Computed values

* tetragonal MgRhZn in I4mm: rSCAN density of states within about 0.2 eV of the Fermi energy 0.252 states/eV per atom, Fermi velocity averaged over the Fermi surface 7.803 10⁵ m/s
* FeSi-type PtAl: HISS (remark: without LO-TO splitting) top zone-centre optical mode 356 cm^-1
* rhombohedral HgGaAsS in R3m: HISS computed minimum direct band gap 1.270 eV, hole eff. mass (directional harmonic avg.) 0.177 m_0
* CuAl3As2Se2 in P-4m2: HSE06 average volume per atom 22 Å³ per atom
* tetragonal Sc2Pt4Cu2B in I4/mmm: r2SCAN crystallographic density D_x 12.75 g cm⁻³, mean distance to the closest neighbouring atom 2.260 Å, unit-cell parameter a 5.781 Å, c-axis length 7.858 Å, mean first-shell distance ⟨R⟩ for the Pt site 2.090 Å
* cubic V6IrNi in Pm-3: rev-vdW-DF2 density of states within about 0.2 eV of the Fermi energy 0.995 states/eV per atom
* tetragonal Cu2InGaTe4 in I-42m: r2SCAN (remark: doubtful: the gap is so narrow that the bands may be inverted) effective mass of electrons 0.16 m_0
* rhombohedral NaCa2AgBr6 in R3: TASK effective mass of electrons 0.74 m_0
* tetragonal BaPt2As in I-42d: HSE06 average volume per atom 28 Å³ per atom
* hexagonal CrAs2 in P6_3/mmc: r2SCAN0 average volume per atom 16 Å³ per atom
* cuprite (Cu2O), +3% strain applied along the [110] axis: PBEsol lowest zone-center optical phonon frequency (negative if imaginary) 65.76 cm^-1
* tetragonal Ti2ZrNi in P4/mmm: RPA@r2SCAN formation enthalpy -0.1 eV atom⁻¹
* tetragonal LuZr2NbO8 in I-4: HSE06 computed minimum direct band gap 5.259 eV
* trigonal IrPt2Al2 in P-3m1: vdW-DF-cx elastic tensor component C33 291.2 GPa, elastic tensor component C44 65.91 GPa, ν_H 0.324, longitudinal acoustic velocity (polycrystalline average) 4.543 km/s, polycrystalline transverse sound velocity 2.317 km/s, Debye temperature Θ_D from the average sound velocity 311.0 K
* rhombohedral Sr2ScNbO6 in R-3, at the lattice parameters of Sr2ScBiO6: LC-ωPBE lowest zone-center optical phonon frequency (negative if imaginary) 16.32 cm^-1
* BaSr2Ca2Te5 in C2/m: r2SCAN bulk elastic modulus 35 GPa
* tetragonal NiAgIn4 in P4/mmm, pressurized to 6 GPa: PBEsol density of states within about 0.2 eV of the Fermi energy 0.344 states/eV per atom
* CdHgZn4S6 in P3m1: PET-OMat-S+D3(BJ) (machine-learned potential) G_Hill 24.48 GPa, Young's modulus E in the Hill approximation 65.59 GPa, elastic tensor component C11 97.98 GPa, elastic tensor component C12 51.22 GPa, elastic tensor component C13 46.95 GPa, elastic tensor component C33 132.2 GPa
* tetragonal Mg2SnSiAs4 in I-4: SevenNet-l3i5 (machine-learned potential) average volume per atom 26 Å³ per atom
* hexagonal Sc3Rh3Ge2Si in P-62m: r2SCAN average volume per atom 16 Å³ per atom
* orthorhombic AlSn3Cu2 in Fmm2: PET-OMat-S (machine-learned potential) formation enthalpy 0.0 eV atom⁻¹
* Mg2NF in I41/amd, at 10 GPa: PBEsol lowest zone-center optical phonon frequency (negative if imaginary) 114.9 cm^-1, κ_l,avg (300 K) 19.20 W/m·K, κ_L perpendicular to c at 300 K 22.11 W/m·K, lattice thermal conductivity parallel to c (300 K) 13.36 W/m·K, average lattice thermal conductivity of the isotopically pure crystal at 300 K 19.74 W/m·K
* orthorhombic Na2GeBr2Cl2 in Cmmm, +3% strain applied along the [010] axis: PET-OMat-S (machine-learned potential) strain energy 2.011 meV/atom, σ (uniaxial, tension positive) 0.759 GPa
* trigonal BaRhSiO6 in P312: HSE12s largest atomic spin magnetic moment 1.356 μB
* orthorhombic Pt2PdB in Imma: r2SCAN+SOC density of states within about 0.4 eV of the Fermi energy 0.502 states/eV per atom
* monoclinic Hf7ZrO4 in Cm: r2SCAN avg. distance from Zr to its 3 NNs 2.291 Å, avg. distance from Hf to its 3 NNs 2.269 Å
* monoclinic La4Se3SCl4 in Pm, ε_biax = +2.4% in the (001) plane: PET-OMat-S (machine-learned potential) strain energy 8.361 meV/atom, ⟨σ_∥⟩ (tension positive) 2.122 GPa
* Rb2MgC2O6 in R-3m: optB88-vdW computed minimum direct band gap 4.032 eV
* rhombohedral RbK2LaBr6 in R3: r2SCAN+SOC average volume per atom 42 Å³ per atom
* 1T-HfSe2, pressurized to 1.5 GPa: rev-vdW-DF2 lowest zone-center optical phonon frequency (negative if imaginary) 98.27 cm^-1
* orthorhombic In2B3As2Sb3 in Imm2: r2SCAN+SOC (remark: doubtful: it includes the strain energy of another functional's geometry) formation enthalpy 0.3 eV atom⁻¹
* MgLaNS in R3m: r2SCAN (remark: doubtful) hole eff. mass (directional harmonic avg.) 1.042 m_0